Computed values

WMo3S2Se6 (#187), Cl_S defect, 1 in 6 by HSE12s => calculated widest band gap in the vicinity of the Fermi level 0.236 eV, calculated energy separation between the highest filled and lowest empty states 0.000 eV, total spin magnetic moment of the cell 0.998 Bohr magnetons, maximum local spin moment 0.251 Bohr magnetons